{"compound": "amorphous In-Ga-Zn oxide (In:Ga:Zn = 1:2:1)", "system": "O atom (bonded to 2 In and 1 Ga; 2.86 Å from the defect) at an O vacancy with two H 2.2 and 4.7 Å away (charge +2; as one H on metal and a hydroxyl; the missing O was bonded to 2 In, 1 Ga and 1 Zn; the metals nearest to the vacant site are Zn at 2.0 Å, Ga at 2.1 Å, In at 2.5 Å, In at 2.9 Å and Ga at 3.2 Å)", "method": "LAK on r2SCAN geometries", "remark": "such values missed their lab check; a learned potential made the glass", "C_Q(¹⁷O) [MHz]": 4.42}
{"compound": "amorphous oxide with a metal composition of In:Ga:Zn = 2:1:3", "system": "O atom (bonded to 1 In and 2 Zn; 2.86 Å from the defect) at an O vacancy (charge 0; the missing O was bonded to 1 In, 1 Ga and 2 Zn; nearest metals Zn at 1.6 Å, Zn at 1.6 Å, In at 2.0 Å, Ga at 2.3 Å and Zn at 3.3 Å)", "method": "HSE06 on r2SCAN geometries", "remark": "such values missed their lab check; a learned potential made the glass", "C_Q(¹⁷O) [MHz]": 4.37}
{"compound": "amorphous Ga-Zn mixed oxide with a molar Ga-to-Zn ratio of 1:1", "system": "O atom (bonded to 2 Ga and 1 Zn; 3.08 Å from the defect) at an O vacancy (charge +2; the missing O was bonded to 1 Ga and 2 Zn; nearest metals Ga at 2.3 Å, Zn at 2.4 Å, Zn at 2.9 Å, Ga at 2.9 Å and Ga at 3.1 Å)", "method": "r2SCAN meta-GGA", "remark": "such values missed their lab check; a learned potential made the glass", "C_Q(¹⁷O) [MHz]": 6.41, "asymmetry parameter of the nuclear quadrupole interaction": 0.15}
{"compound": "amorphous In-Zn oxide (In:Zn = 5:1)", "system": "O atom (bonded to 3 In; 3.46 Å from the defect) at an O vacancy (charge +2; the missing O was bonded to 3 In; nearest metals In at 2.3 Å, In at 2.5 Å, In at 3.0 Å, In at 3.6 Å and In at 3.7 Å)", "method": "r2SCAN meta-GGA", "remark": "such values missed their lab check; a learned potential made the glass; includes a lasting rearrangement of the glass", "C_Q(¹⁷O) [MHz]": -3.96, "asymmetry parameter of the nuclear quadrupole interaction": 0.69}
{"compound": "amorphous In-Ga mixed oxide with a molar In-to-Ga ratio of 1:5", "system": "O atom (bonded to 3 Ga; 2.58 Å from the defect) at an O vacancy holding one H (charge +1; as H on metal; the missing O was bonded to 4 Ga; nearest metals Ga at 1.9 Å, Ga at 2.1 Å, Ga at 2.5 Å, Ga at 2.7 Å and Ga at 3.0 Å)", "method": "LAK on r2SCAN geometries", "remark": "such values missed their lab check; a learned potential made the glass; the structure isn't a minimum in HSE06; includes a lasting rearrangement of the glass", "C_Q(¹⁷O) [MHz]": 5.69}
{"compound": "amorphous oxide with a metal composition of In:Ga:Zn = 3:1:1", "system": "O atom (bonded to 2 In, 1 Ga and 1 Zn; 3.13 Å from the defect) at an O vacancy holding two H (charge 0; as two H on metals; the missing O was bonded to 1 In and 2 Ga; nearest metals Ga at 2.0 Å, Ga at 2.2 Å, In at 2.7 Å, In at 3.4 Å and In at 3.6 Å)", "method": "LAK on r2SCAN geometries", "remark": "such values missed their lab check; a learned potential made the glass", "C_Q(¹⁷O) [MHz]": 2.46}
{"compound": "amorphous In-Ga-Zn oxide (In:Ga:Zn = 3:2:1)", "system": "O atom (bonded to 3 In and 1 Ga; 3.22 Å from the defect) at interstitial H (charge +1; as a hydroxyl; nearest metals In at 2.6 Å, In at 2.7 Å, In at 2.7 Å, Ga at 2.8 Å and In at 3.0 Å)", "method": "LAK on r2SCAN geometries", "remark": "such values missed their lab check; a learned potential made the glass", "C_Q(¹⁷O) [MHz]": -2.20}
{"compound": "non-crystalline Ga2O3", "system": "O atom (bonded to 4 Ga; to 3 Ga without the defect; 3.49 Å from the defect) at an O vacancy with one H 2.9 Å away (charge -1; as H on metal; the missing O was bonded to 3 Ga; the metals nearest to the vacant site are Ga at 1.3 Å, Ga at 1.6 Å, Ga at 2.6 Å, Ga at 3.5 Å and Ga at 3.5 Å)", "method": "HSE06 on r2SCAN geometries", "remark": "such values missed their lab check; a learned potential made the glass; metals trap two of the electrons", "C_Q(¹⁷O) [MHz]": 2.69}
{"compound": "amorphous oxide with a metal composition of In:Ga:Zn = 3:1:2", "system": "O atom (bonded to 2 In and 1 Zn; to 3 In and 1 Zn without the defect; 3.29 Å from the defect) at an O vacancy (charge 0; the missing O was bonded to 4 In; nearest metals In at 2.0 Å, In at 2.1 Å, In at 2.2 Å, In at 2.6 Å and Ga at 3.5 Å)", "method": "HSE06 on r2SCAN geometries", "remark": "such values missed their lab check; a learned potential made the glass; includes a lasting rearrangement of the glass; the sign means little, as η is near 1", "C_Q(¹⁷O) [MHz]": -1.37}
{"compound": "amorphous In-Zn mixed oxide with a molar In-to-Zn ratio of 1:2", "system": "O atom (bonded to 1 In and 2 Zn; 3.80 Å from the defect) at interstitial H (charge +1; as a hydroxyl; nearest metals Zn at 2.3 Å, Zn at 2.5 Å, Zn at 2.5 Å, In at 2.6 Å and Zn at 2.7 Å)", "method": "HSE06 on r2SCAN geometries", "remark": "such values missed their lab check; a learned potential made the glass", "C_Q(¹⁷O) [MHz]": 4.48}
{"compound": "amorphous In-Zn mixed oxide with a molar In-to-Zn ratio of 2:1", "system": "O atom (bonded to 3 In and 1 Zn; 3.53 Å from the defect) at an O vacancy (charge 0; the missing O was bonded to 3 In and 1 Zn; nearest metals In at 1.6 Å, In at 2.1 Å, In at 2.4 Å, Zn at 2.7 Å and In at 3.7 Å)", "method": "r2SCAN meta-GGA", "remark": "such values missed their lab check; a learned potential made the glass; it may ionize in a larger cell", "C_Q(¹⁷O) [MHz]": -1.35, "asymmetry parameter of the nuclear quadrupole interaction": 0.29}
{"compound": "amorphous Ga-Zn oxide (Ga:Zn = 1:2)", "system": "O atom (bonded to 1 Ga and 3 Zn; 2.90 Å from the defect) at an O vacancy (charge +2; the missing O was bonded to 1 Ga and 3 Zn; nearest metals Zn at 2.5 Å, Zn at 2.7 Å, Zn at 2.8 Å, Zn at 2.9 Å and Ga at 3.0 Å)", "method": "HSE06 on r2SCAN geometries", "remark": "such values missed their lab check; a learned potential made the glass; includes a lasting rearrangement of the glass", "C_Q(¹⁷O) [MHz]": -2.69}
{"compound": "amorphous Ga-Zn mixed oxide with a molar Ga-to-Zn ratio of 1:5", "system": "O atom (bonded to 1 Ga and 3 Zn; 3.31 Å from the defect) at an O vacancy (charge +2; the missing O was bonded to 1 Ga and 3 Zn; nearest metals Zn at 2.2 Å, Zn at 2.4 Å, Zn at 2.8 Å, Ga at 2.9 Å and Ga at 3.1 Å)", "method": "HSE06 on r2SCAN geometries", "remark": "such values missed their lab check; a learned potential made the glass; includes a lasting rearrangement of the glass", "C_Q(¹⁷O) [MHz]": 4.13}
{"compound": "amorphous In-Zn oxide (In:Zn = 1:3)", "system": "O atom (bonded to 1 In and 4 Zn at 1.96 to 2.52 Å), defect-free, quenched sample 5", "method": "HSE06 on r2SCAN geometries", "remark": "such values missed their lab check; a learned potential made the glass", "C_Q(¹⁷O) [MHz]": -0.89}
{"compound": "amorphous Ga-Zn mixed oxide with a molar Ga-to-Zn ratio of 2:1", "system": "O atom (bonded to 2 Ga and 1 Zn; 3.00 Å from the defect) at an O vacancy (charge 0; the missing O was bonded to 2 Ga and 1 Zn; nearest metals Ga at 1.7 Å, Zn at 1.7 Å, Ga at 2.4 Å, Ga at 3.2 Å and Ga at 3.5 Å)", "method": "HSE06 on r2SCAN geometries", "remark": "such values missed their lab check; a learned potential made the glass", "C_Q(¹⁷O) [MHz]": 4.41}
{"compound": "amorphous oxide with a metal composition of In:Ga:Zn = 2:1:2", "system": "O atom (bonded to 2 In and 2 Ga; 2.78 Å from the defect) at interstitial H (charge -1; as H on metal; nearest metals Zn at 1.6 Å, In at 2.1 Å, In at 2.6 Å, In at 3.0 Å and In at 3.4 Å)", "method": "LAK on r2SCAN geometries", "remark": "such values missed their lab check; a learned potential made the glass; usually not the lowest form at this charge", "C_Q(¹⁷O) [MHz]": 2.00}
{"compound": "amorphous In-Ga-Zn oxide (In:Ga:Zn = 1:3:2)", "system": "O atom (bonded to 2 Ga and 1 Zn; 3.01 Å from the defect) at an O vacancy holding one H (charge +1; as H on metal; the missing O was bonded to 1 Ga and 3 Zn; nearest metals Zn at 1.9 Å, Zn at 1.9 Å, Ga at 2.4 Å, Zn at 3.0 Å and Ga at 3.4 Å)", "method": "r2SCAN meta-GGA", "remark": "such values missed their lab check; a learned potential made the glass", "C_Q(¹⁷O) [MHz]": 6.09, "asymmetry parameter of the nuclear quadrupole interaction": 0.41}
{"compound": "amorphous In-Ga-Zn oxide (In:Ga:Zn = 1:3:6)", "system": "O atom (bonded to 1 Ga and 2 Zn; to 1 Ga and 3 Zn without the defect; 2.72 Å from the defect) at an O vacancy holding one H (charge -1; as H on metal; the missing O was bonded to 1 Ga and 3 Zn; nearest metals Zn at 1.7 Å, Ga at 1.8 Å, Zn at 2.1 Å, Zn at 2.1 Å and Ga at 3.4 Å)", "method": "HSE06 on r2SCAN geometries", "remark": "such values missed their lab check; a learned potential made the glass; it may ionize in a larger cell; metals trap two of the electrons, and in HSE06 such forms are almost never as stable as charge +1; the sign means little, as η is near 1", "C_Q(¹⁷O) [MHz]": -2.69}
{"compound": "amorphous In-Zn mixed oxide with a molar In-to-Zn ratio of 1:1", "system": "O atom (neighbours Zn at 1.95 Å (which has 4 O), Zn at 1.95 Å (4 O), In at 2.08 Å (6 O), In at 2.53 Å (5 O); 2.95 Å from the defect) at an O vacancy holding one H (charge -1; as H on metal; the missing O was bonded to 1 In and 2 Zn; nearest metals Zn at 1.7 Å, Zn at 1.9 Å, In at 2.1 Å, Zn at 3.3 Å and Zn at 3.5 Å)", "method": "r2SCAN meta-GGA", "remark": "such values missed their lab check; a learned potential made the glass; it may ionize in a larger cell; metals trap two of the electrons, and in HSE06 such forms are almost never as stable as charge +1", "C_Q(¹⁷O) [MHz]": 2.56, "asymmetry parameter of the nuclear quadrupole interaction": 0.57}
{"compound": "non-crystalline In2O3", "system": "O atom (neighbours In at 2.05 Å (which has 4 O), In at 2.14 Å (4 O), In at 2.24 Å (6 O), In at 2.51 Å (6 O); 1.92 Å from the defect) at an O vacancy with one H 3.8 Å away (charge -1; as H on metal; the missing O was bonded to 3 In; the metals nearest to the vacant site are In at 1.8 Å, In at 1.9 Å, In at 2.2 Å, In at 3.5 Å and In at 3.5 Å)", "method": "LAK on r2SCAN geometries", "remark": "such values missed their lab check; a learned potential made the glass; it may ionize in a larger cell; metals trap two of the electrons, and in HSE06 such forms are almost never as stable as charge +1", "C_Q(¹⁷O) [MHz]": 3.69, "asymmetry parameter of the nuclear quadrupole interaction": 0.33}
{"compound": "amorphous In-Ga oxide (In:Ga = 2:1)", "system": "O atom (bonded to 2 In and 1 Ga; to 3 In and 1 Ga without the defect; 2.14 Å from the defect) at an O vacancy (charge +2; the missing O was bonded to 2 In and 1 Ga; nearest metals Ga at 2.1 Å, In at 2.3 Å, In at 2.4 Å, In at 3.4 Å and In at 3.6 Å)", "method": "r2SCAN meta-GGA", "remark": "such values missed their lab check; a learned potential made the glass", "C_Q(¹⁷O) [MHz]": 3.93, "asymmetry parameter of the nuclear quadrupole interaction": 0.53}
{"compound": "amorphous oxide with a metal composition of In:Ga:Zn = 1:1:2", "system": "O atom (bonded to 1 Ga and 3 Zn at 1.94 to 2.13 Å), no defects, quench #8", "method": "r2SCAN meta-GGA", "remark": "such values missed their lab check; a learned potential made the glass", "C_Q(¹⁷O) [MHz]": -2.88, "asymmetry parameter of the nuclear quadrupole interaction": 0.64}
{"compound": "amorphous oxide with a metal composition of In:Ga:Zn = 10:1:1", "system": "O atom (bonded to 3 In; 2.71 Å from the defect) at an O vacancy (charge 0; the missing O was bonded to 4 In; nearest metals In at 1.5 Å, In at 1.9 Å, In at 2.4 Å, In at 2.6 Å and In at 3.7 Å)", "method": "HSE06 on r2SCAN geometries", "remark": "such values missed their lab check; a learned potential made the glass; includes a lasting rearrangement of the glass", "C_Q(¹⁷O) [MHz]": 4.74}
{"compound": "amorphous oxide with a metal composition of In:Ga:Zn = 5:1:3", "system": "O atom (bonded to 2 In and 2 Zn; 3.05 Å from the defect) at an O vacancy holding two H (charge +2; as one H on metal and a hydroxyl; the missing O was bonded to 2 In, 1 Ga and 1 Zn; nearest metals In at 2.2 Å, Zn at 2.2 Å, In at 2.3 Å, Ga at 2.3 Å and In at 3.4 Å)", "method": "r2SCAN meta-GGA", "remark": "such values missed their lab check; a learned potential made the glass", "C_Q(¹⁷O) [MHz]": 3.38, "asymmetry parameter of the nuclear quadrupole interaction": 0.32}
{"compound": "amorphous oxide with a metal composition of In:Ga:Zn = 4:2:3", "system": "O atom (bonded to 2 In, 1 Ga and 1 Zn; 3.13 Å from the defect) at an O vacancy holding one H (charge -1; as H on metal; the missing O was bonded to 1 In, 1 Ga and 1 Zn; nearest metals Ga at 1.8 Å, Zn at 2.5 Å, In at 2.6 Å, Zn at 3.0 Å and In at 3.5 Å)", "method": "HSE06 on r2SCAN geometries", "remark": "such values missed their lab check; a learned potential made the glass; it may ionize in a larger cell; metals trap two of the electrons, and in HSE06 such forms are almost never as stable as charge +1", "C_Q(¹⁷O) [MHz]": -2.71}
{"compound": "non-crystalline InGaZnO4", "system": "O atom (bonded to 1 In, 1 Ga and 1 Zn; 2.80 Å from the defect) at an O vacancy with one H 4.0 Å away (charge -1; as H on metal; the missing O was bonded to 1 In, 1 Ga and 1 Zn; the metals nearest to the vacant site are Ga at 1.4 Å, In at 1.7 Å, Zn at 2.2 Å, Zn at 3.3 Å and In at 3.5 Å)", "method": "r2SCAN meta-GGA", "remark": "such values missed their lab check; a learned potential made the glass; metals trap two of the electrons, and in HSE06 such forms are almost never as stable as charge +1", "C_Q(¹⁷O) [MHz]": 4.83, "asymmetry parameter of the nuclear quadrupole interaction": 0.72}
{"compound": "amorphous In-Zn oxide (In:Zn = 1:5)", "system": "O atom (bonded to 4 Zn; 3.03 Å from the defect) at an O vacancy with one H 3.5 Å away (charge -1; as H on metal; the missing O was bonded to 1 In and 3 Zn; the metals nearest to the vacant site are In at 1.6 Å, Zn at 1.9 Å, Zn at 2.6 Å, Zn at 2.6 Å and Zn at 3.0 Å)", "method": "HSE06 on r2SCAN geometries", "remark": "such values missed their lab check; a learned potential made the glass; metals trap two of the electrons, and in HSE06 such forms are almost never as stable as charge +1; includes a lasting rearrangement of the glass", "C_Q(¹⁷O) [MHz]": -2.61}
{"compound": "amorphous In-Ga-Zn oxide (In:Ga:Zn = 2:3:1)", "system": "O atom (bonded to 1 In and 2 Ga; 3.28 Å from the defect) at an O vacancy with one H 2.1 Å away (charge -1; as H on metal; the missing O was bonded to 1 In and 2 Ga; the metals nearest to the vacant site are Ga at 1.6 Å, Ga at 1.6 Å, In at 2.3 Å, Ga at 3.5 Å and Ga at 3.8 Å)", "method": "HSE06 on r2SCAN geometries", "remark": "such values missed their lab check; a learned potential made the glass; metals trap two of the electrons, and in HSE06 such forms are almost never as stable as charge +1", "C_Q(¹⁷O) [MHz]": 3.00}
{"compound": "amorphous oxide with a metal composition of In:Ga:Zn = 4:1:1", "system": "O atom (bonded to 2 In and 1 Ga; 2.92 Å from the defect) at an O vacancy with one H 4.1 Å away (charge -1; as H on metal; the missing O was bonded to 3 In and 1 Ga; the metals nearest to the vacant site are In at 1.6 Å, In at 1.7 Å, In at 2.5 Å, In at 3.3 Å and In at 3.4 Å)", "method": "HSE06 on r2SCAN geometries", "remark": "such values missed their lab check; a learned potential made the glass; it may ionize in a larger cell; metals trap two of the electrons, and in HSE06 such forms are almost never as stable as charge +1", "C_Q(¹⁷O) [MHz]": 4.76}
{"compound": "amorphous In-Ga-Zn oxide (In:Ga:Zn = 1:4:1)", "system": "O atom (bonded to 3 Ga at 1.81 to 2.04 Å), defect-free, quenched sample 7", "method": "HSE06 on r2SCAN geometries", "remark": "such values missed their lab check; a learned potential made the glass", "C_Q(¹⁷O) [MHz]": -5.11}